Q: What does PET-OMat-S (machine-learned potential) give for the Bi$_{\mathrm{Sn}}$ defect in SrSnN$_{2}$ in P4/nmm (site fraction 1/8)?
A: The ΔE$_{sub}$ is 2.15 eV.

Q: What does SevenNet-l3i5 (machine-learned potential) give for the Li$_{\mathrm{Cu}}$ defect in WCuAl$_{4}$ in Cmme (site fraction 1/6)?
A: The ΔE$_{sub}$ is 0.50 eV.

Q: What does rSCAN give for Se substituting for As in CuAu-ordered GaAlAs2 in P-4m2 (1 in 16) (remark: doubtful: it includes the strain energy of another functional's geometry)?
A: The ΔE$_{sub}$ is 0.70 eV.

Q: What does GGA-PBEsol give for the Sn$_{\mathrm{In}}$ defect in CuPt-ordered InGaSb$_{2}$ in R3m (site fraction 1/7) (remark: doubtful)?
A: The ΔE$_{sub}$ is 0.28 eV.

Task: estimate the PBE+D3(BJ) result for the P$_{\mathrm{Se}}$ defect (next to 3 Mo) in TaMoS$_{2}$Se$_{2}$ in P3m1 (site fraction 1/8).
Answer: ΔE$_{sub}$ 1.26 eV

Task: estimate the PBE+D3(BJ) result for the Sb$_{\mathrm{Te}}$ defect in Sn$_{2}$S$_{3}$Te in P3m1 (site fraction 1/4).
Answer: ΔE$_{sub}$ 0.07 eV

Q: What does GGA-PBEsol give for the S$_{\mathrm{N}}$ defect in rock salt ThN in Fm$\bar{3}$m (site fraction 1/16) (remark: doubtful)?
A: The ΔE$_{sub}$ is 0.26 eV.

Q: What does PBE+D3(BJ) give for the Nb$_{\mathrm{Sn}}$ defect in ZrSnTe$_{4}$ in P$\bar{3}$m1 (site fraction 1/4)?
A: The ΔE$_{sub}$ is -0.53 eV.

Q: What does r²SCAN give for the Ge$_{\mathrm{Si}}$ defect (site 4 of 4) in SnSi$_{4}$C$_{5}$ in P3m1 (site fraction 1/16)?
A: The ΔE$_{sub}$ is 1.25 eV.

Task: estimate the PET-OMat-S (machine-learned potential) result for the In$_{\mathrm{Sn}}$ defect (8-fold site) in Sn$_{2}$Ge$_{2}$SeTe$_{3}$ in Pm (site fraction 1/8) (remark: doubtful: it includes the strain energy of another functional's geometry).
Answer: ΔE$_{sub}$ 0.21 eV

Task: estimate the MACE-MPA-0 (machine-learned potential) result for Zr substituting for Hf (site 2 of 2) in Hf3TiN4 in P-1 (under +1.5% of biaxial strain in the (010) plane ({110} on the underlying cubic axes), 1 in 12).
Answer: ΔE$_{sub}$ 0.18 eV

Task: estimate the AM05 result for P substituting for C (site 5 of 5) in Hf2Si3C5 in P3m1 (1 in 15) (remark: doubtful: it includes the strain energy of another functional's geometry).
Answer: ΔE$_{sub}$ 0.00 eV

Task: estimate the PET-OMat-S (machine-learned potential) result for the Ge$_{\mathrm{Ga}}$ defect (site 1 of 6) in Ga$_{2}$PAs in P3m1 (site fraction 1/18).
Answer: ΔE$_{sub}$ 0.99 eV

Task: estimate the vdW-DF2 result for the Cl$_{\mathrm{Se}}$ defect (next to 3 Nb) in NbWSe$_{4}$ in P$\bar{6}$m2 (site fraction 1/16) (remark: doubtful: it includes the strain energy of another functional's geometry).
Answer: ΔE$_{sub}$ -1.50 eV

Q: What does revPBE give for the Ga$_{\mathrm{Si}}$ defect (site 5 of 5) in Ge$_{3}$Si$_{5}$ in Pm (site fraction 1/20) (remark: doubtful: it includes the strain energy of another functional's geometry)?
A: The ΔE$_{sub}$ is 0.37 eV.

Task: estimate the PW91 result for Sn substituting for Pb in ScPb2TaO6 in Pmm2 (1 in 8) (remark: doubtful: it includes the strain energy of another functional's geometry).
Answer: ΔE$_{sub}$ 0.22 eV

Task: estimate the SevenNet-l3i5 (machine-learned potential) result for the Cd$_{\mathrm{Ga}}$ defect in GaNO$_{4}$ in I$\bar{4}$ (site fraction 1/4).
Answer: ΔE$_{sub}$ 2.60 eV

Task: estimate the PET-OMat-S (machine-learned potential) result for the Pd$_{\mathrm{Ni}}$ defect (next to 4 Ni) in tau-Ni$_{23}$B$_{6}$ (site fraction 1/23).
Answer: ΔE$_{sub}$ -0.24 eV

Q: What does PET-OMAD-S (machine-learned potential) give for the Hg$_{\mathrm{Zn}}$ defect in ZnCdTe$_{2}$ in P$\bar{4}$m2 (site fraction 1/8)?
A: The ΔE$_{sub}$ is 0.52 eV.

Q: What does PET-OMAD-S (machine-learned potential) give for the Ge$_{\mathrm{Sb}}$ defect in ullmannite-type PdSbS (site fraction 1/8)?
A: The ΔE$_{sub}$ is -0.15 eV.

Task: estimate the SCAN result for the Co$_{\mathrm{Pt}}$ defect in SrPdPtAs$_{2}$ in Cmme (site fraction 1/6) (remark: doubtful: it includes the strain energy of another functional's geometry).
Answer: ΔE$_{sub}$ 1.12 eV

Task: estimate the GGA-PBEsol result for Bi substituting for Sn in half-Heusler ScAuSn in F-43m (1 in 8).
Answer: ΔE$_{sub}$ 0.92 eV

Q: What does MACE-MPA-0 (machine-learned potential) give for the Sn$_{\mathrm{Ge}}$ defect (next to 3 S) in Ge$_{2}$SSe in Pmn2$_{1}$ (site fraction 1/16) (remark: doubtful: it includes the strain energy of another functional's geometry)?
A: The ΔE$_{sub}$ is -0.40 eV.

Q: What does SevenNet-l3i5 (machine-learned potential) give for the In$_{\mathrm{Sn}}$ defect in SnSi$_{5}$C$_{6}$ in P3m1 (site fraction 1/4)?
A: The ΔE$_{sub}$ is 0.46 eV.